HSE06 on r²SCAN geometries run on MgZnO2(Pmc21):F_O 6.25%, 2.6×10²¹ cm⁻³, ordered alloy, periodic array of neutral dopants, site beside 2 Mg and 2 Zn, at the undoped r2SCAN lattice, site symmetry m, no spin-orbit coupling (remark: this method missed its lab check; another form is close in energy, and other methods may prefer it) finished: a-axis optical effective mass of the pure host with the Fermi level rigidly shifted to give the same electron density = 0.567 mₑ, b-axis optical effective mass of the pure host with the Fermi level rigidly shifted to give the same electron density = 0.584 mₑ, m_opt,∥c (undoped host, RBA, matched electron concentration) = 0.574 mₑ